DFT results

According to rev-vdW-DF2, the band of the Si-O stretch of OH bonded to Si (mixed with the motion of the slab's own bonds; the higher in wavenumber of 2 such; one mode per cell) at the reacting site after the step O-H* + SiMe3(NMe2) → O-SiMe3* + HNMe2 on α-quartz SiO₂(0001) surface with 9.7 geminal silanols/nm² (1.4 nm² cell) (remark: not checked against measurements; the product may have lower forms) has an infrared intensity per cell for polarization perpendicular to the surface of 34 km/mol. At the r²SCAN+rVV10 level, the band of the torsion of OH bonded to Hf (mixed with the motion of the slab's own bonds; one mode per cell) at the reacting site before the step O-H* + Si2Cl6 → O-Si(SiCl3)Cl2* + HCl (SiCl3 = trichlorosilyl) on hydroxylated monoclinic HfO₂(1̄11) with terminal and bridging OH densities of 2.3 and 2.3 nm⁻² respectively (1.3 nm² cell) (remark: not checked against measurements; less sure, as it couples to atoms that were held) shows an infrared intensity per cell for polarization perpendicular to the surface of 21 km/mol. At the GGA-PBEsol level, the band of the wag of SiH2 bonded to two O (mixed with the antisymmetric Si-O stretch of O bonded to Ga and Si; one mode per cell) at the reacting site after the step O-H* + O-SiH3* → (O)2SiH2* + H2 (earlier: SiH3(NiPr2) binds at O-H and loses NiPr2 as HNiPr2) on a-InGaZnO₄ surface at a coverage of 6.9 OH/nm² (1.2 nm² cell) (remark: not checked against measurements; one small patch, and a learned potential made the glass; the product may have lower forms) shows an infrared intensity per cell for polarization perpendicular to the surface of 0.0 km/mol. At the rev-vdW-DF2 level, the band of the bend of SiH bonded to three Si (4 modes per cell) at the reacting site after the step AsH3(g) → AsH2* + H* (at two bonded surface atoms (bare Ge and bare Ge)) on Si(110) slab with H atoms on the remaining surface sites (1.3 nm² cell) (remark: not checked against measurements; the product may have lower forms) shows an infrared intensity per cell for polarization perpendicular to the surface of 0.2 km/mol. At the GGA-PBEsol level, the band of the rock of NH2 bonded to two Si (one mode per cell) at the reacting site before the step N-MoF5* + NH3 → N-MoF4(NH2)* + HF (earlier: MoF6 binds at N-H and loses F as HF; one surface proton had also moved) on β-Si₃N₄(0001) with 6.0 NH₂/nm² and 6.0 NH/nm² (1.5 nm² cell) (remark: not checked against measurements) shows an infrared intensity per cell for polarization perpendicular to the surface of 4.6 km/mol. At the GGA-PBEsol level, the band of the symmetric Rh-Si stretch of SiH bonded to three Rh (one mode per cell) at the reacting site after the step SiH2Cl* → SiH2* + Cl* (earlier: SiH2Cl2 dissociates at its bond to Cl) on bare Rh(111) surface (1.0 nm² cell) (remark: not checked against measurements; the product may have lower forms) shows an infrared intensity per cell for polarization perpendicular to the surface of 2.3 km/mol. At the r²SCAN+rVV10 level, the band of the antisymmetric stretch of H bonded to Mo and Si (mixed with the symmetric stretch of H bonded to Mo and Si; the lower in wavenumber of 2 such; one mode per cell) at the reacting site before the step SiH2Cl* → SiH2* + Cl* (earlier: SiH2Cl2 dissociates at its bond to Cl) on bare Mo(110) surface (1.1 nm² cell) (remark: not checked against measurements) shows an infrared intensity per cell for polarization perpendicular to the surface of 1.5 km/mol.